At the r2SCAN meta-GGA level, the Si-on-Ga substitutional defect at the interface of InAs on (001)-oriented GaSb (1.33×10¹⁴ cm⁻²) shows a bulk-to-interface segregation energy ΔE_seg (GaSb bulk reference) of -0.04 eV.

At the r2SCAN meta-GGA level, Sn in place of Si at the interface of MoSi2(110) on Si(001) (1.12×10¹⁴ per cm²) (remark: an idealized interface; this method failed its lab check) shows an interfacial segregation energy (Si bulk reference) of -0.41 eV, a bulk-to-interface segregation energy ΔE_seg (MoSi2 bulk reference) of -1.83 eV, an E(impurity in MoSi2) − E(impurity in Si) of 1.43 eV and an n-SBH shift relative to the undoped interface of -0.04 eV.

According to r2SCAN meta-GGA, In-for-Ge/Si substitution at the Ti5Si3(0001)/Si0.5Ge0.5(111) heterointerface (0.63×10¹⁴ cm⁻²) (remark: another sort of site lies lower; the contact is strongly strained; an idealized interface; this method failed its lab check) has a bulk-to-interface segregation energy ΔE_seg (Si0.5Ge0.5 bulk reference) of -1.29 eV and a bulk-to-interface segregation energy ΔE_seg (Ti5Si3 bulk reference) of -1.64 eV.

According to r2SCAN meta-GGA, substitutional Sn on Ge or Si sites at the Ge/Si(001) interface (0.84×10¹⁴ cm⁻²) has an interfacial segregation energy (Si bulk reference) of -0.04 eV, an interfacial segregation energy (Ge bulk reference) of -0.01 eV and a change in the band-edge discontinuities (Ge side minus Si side) of -0.01 eV.

According to r2SCAN meta-GGA, In occupying the Si site at the SiO2/Si(111) boundary, abrupt model (1.95×10¹⁴ cm⁻²) (remark: an idealized interface; this method failed its lab check) has an interfacial segregation energy (Si bulk reference) of -0.43 eV.

At the HSE06 hybrid DFT level, Au(001) contact on GaAs(001) with As replaced by Se at the interface (1.56×10¹⁴ cm⁻²) (remark: the reference site may not be converged; a lone dopant may differ; an idealized interface; the same calculation in r2SCAN failed its lab check on Si and Ge) shows a bulk-to-interface segregation energy ΔE_seg (GaAs bulk reference) of -1.01 eV.

At the r2SCAN meta-GGA level, C in place of Si at the interface of Pt2Si(001) on Si(001) (0.84×10¹⁴ per cm²) (remark: another sort of site lies lower; the contact is strongly strained; the reference site may not be converged; an idealized interface; this method failed its lab check) shows an interfacial segregation energy (Si bulk reference) of -0.42 eV and a bulk-to-interface segregation energy ΔE_seg (Pt2Si bulk reference) of -4.08 eV.

According to r2SCAN meta-GGA, the As-on-N substitutional defect at the interface of In0.25Ga0.75N on (0001)-oriented GaN (0.71×10¹⁴ cm⁻²) has a bulk-to-interface segregation energy ΔE_seg (GaN bulk reference) of -0.58 eV, a bulk-to-interface segregation energy ΔE_seg (In0.25Ga0.75N bulk reference) of -0.07 eV and a shift of the VBO and CBO (In0.25Ga0.75N − GaN) of -0.04 eV.

According to r2SCAN meta-GGA, antimony replacing silicon at the interface between ZrSi(001) and Si(111) (0.49×10¹⁴ cm⁻²) (remark: the contact is strongly strained; an idealized interface; this method failed its lab check) has an interfacial segregation energy (Si bulk reference) of -0.98 eV and a bulk-to-interface segregation energy ΔE_seg (ZrSi bulk reference) of -1.59 eV.

At the r2SCAN meta-GGA level, F as an interstitial at the interface of NiSi2(110) on Si(110) (1.59×10¹⁴ per cm²) (remark: another sort of site lies lower; a lone dopant may differ; an idealized interface; this method failed its lab check) shows an interfacial segregation energy (Si bulk reference) of -0.68 eV, a bulk-to-interface segregation energy ΔE_seg (NiSi2 bulk reference) of -1.93 eV, an E(impurity in NiSi2) − E(impurity in Si) of 1.25 eV and an n-SBH shift relative to the undoped interface of -0.16 eV.

At the HSE06 hybrid DFT level, Cu as an interstitial at the interface of TiSi(111) on Si(001) (1.12×10¹⁴ per cm²) (remark: another sort of site lies lower; a nearly equal site gives another shift; an idealized interface; the same calculation in r2SCAN failed its lab check) shows an interfacial segregation energy (Si bulk reference) of -1.62 eV, a bulk-to-interface segregation energy ΔE_seg (TiSi bulk reference) of -2.34 eV, an E(impurity in TiSi) − E(impurity in Si) of 0.72 eV and an n-SBH shift relative to the undoped interface of -0.13 eV.

At the r2SCAN meta-GGA level, Te in place of Si at the interface of NiSi2(111) on Si(111), type B (0.49×10¹⁴ per cm²) (remark: an idealized interface; this method failed its lab check) shows an interfacial segregation energy (Si bulk reference) of -1.29 eV, a bulk-to-interface segregation energy ΔE_seg (NiSi2 bulk reference) of -2.02 eV and an n-SBH shift relative to the undoped interface of -0.11 eV.

At the r2SCAN meta-GGA level, Sc in place of Ga or In at the interface of In0.25Ga0.75As on GaAs(001) (0.78×10¹⁴ per cm²) shows a bulk-to-interface segregation energy ΔE_seg (GaAs bulk reference) of -0.24 eV, a bulk-to-interface segregation energy ΔE_seg (In0.25Ga0.75As bulk reference) of 0.05 eV and a shift of the VBO and CBO (In0.25Ga0.75As − GaAs) of 0.00 eV.

According to r2SCAN meta-GGA, S-for-N substitution at the Pt/GaN interface, Pt(311) on GaN(10-10) (2.02×10¹⁴ cm⁻²) (remark: the reference site may not be converged; a lone dopant may differ; an idealized interface; this method failed its lab check on Si and Ge) has a bulk-to-interface segregation energy ΔE_seg (GaN bulk reference) of -2.64 eV.

At the r2SCAN meta-GGA level, Bi in place of Si at the interface of C49-TiSi2(021) on Si(110) (0.6×10¹⁴ per cm²) (remark: the contact is strongly strained; the reference site may not be converged; an idealized interface; this method failed its lab check) shows an interfacial segregation energy (Si bulk reference) of -1.58 eV and an E_interface − E_bulk(C49-TiSi2) of the dopant of -2.20 eV.

According to HSE06 hybrid DFT, F as an interstitial at the interface of In0.5Ga0.5P on GaAs(001) (1.56×10¹⁴ per cm²) has a bulk-to-interface segregation energy ΔE_seg (GaAs bulk reference) of -0.25 eV, a bulk-to-interface segregation energy ΔE_seg (In0.5Ga0.5P bulk reference) of -0.27 eV and a partitioning energy (bulk In0.5Ga0.5P minus bulk GaAs) of 0.02 eV.